Simulation summary

* Cu-Al compound CuAl4 in Immm, No. 71: rSCAN density of states within about 0.2 eV of the Fermi level 0.379 states/eV per atom
* palladium, film, in (001) orientation,, around 10 angstroms thick, outermost palladium swapped out for iridium: WC density of states within about 0.2 eV of the Fermi level 1.638 states/eV per atom
* Pt in Fm-3m: DFT (PBEsol) density of states within about 0.2 eV of the Fermi level 1.800 states/eV per atom, mean Fermi velocity 4.329 10⁵ m/s
* vanadium hafnium tantalum carbide (V2HfTa2C5) in Imm2, No. 44, (010)-oriented surface, t_film = 6.6 Å: DFT (PBE) density of states within about 0.2 eV of the Fermi level 0.414 states/eV per atom
* calcium aluminum silicide (CaAl2Si2) in P-3m1, No. 164, (11-20)-oriented surface, t_film = 6.2 Å: DFT-LDA density of states within about 0.2 eV of the Fermi level 0.294 states/eV per atom
* indium in I4/mmm, No. 139: DFT (PBE) density of states within about 0.2 eV of the Fermi level 0.459 states/eV per atom, mean Fermi velocity 14.39 10⁵ m/s
* Ta-Mo-Co compound Ta2MoCo9 in R-3m, No. 166, (0001)-oriented surface, t_film = 6.1 Å: r2SCAN meta-GGA density of states within about 0.2 eV of the Fermi level 1.191 states/eV per atom
* Mg-Y-Ga compound MgYGa in P-62m, No. 189: DFT (PBEsol) (remark: doubtful) density of states within about 0.2 eV of the Fermi level 0.182 states/eV per atom
* B20 nickel monosilicide: DFT (PBE) density of states within about 0.2 eV of the Fermi level 0.346 states/eV per atom
* Au-Ag compound Au3Ag2 in Immm, No. 71, (001)-oriented surface, t_film = 7.2 Å: DFT (PBE) density of states within about 0.2 eV of the Fermi level 0.270 states/eV per atom
* alpha-tin (111) surface in Fd-3m, No. 227, H-terminated 7.6 Å slab: optB88-vdW density of states within about 0.2 eV of the Fermi level 0.043 states/eV per atom, surface energy relative to the bulk and H2 molecules 0.434 J/m²
* CaC2-type lutetium dicarbide (100) surface in I4/mmm, No. 139, t_film = 7.0 Å: r2SCAN meta-GGA density of states within about 0.2 eV of the Fermi level 0.244 states/eV per atom